Computed values

formula & case & method & remark & ¹⁷O quadrupole coupling C_Q (eQV_zz/h) [MHz] \\
\hline
amorphous InGaZnO$_{4}$ generated with a cooling rate of 3 K/ps & O atom (bonded to 3 In and 1 Ga at 2.06 to 2.35 Å), quenched, defect-free, sample ID 7 & LAK on r2SCAN geometries & such values missed their lab check; a learned potential made the glass & 2.77 \\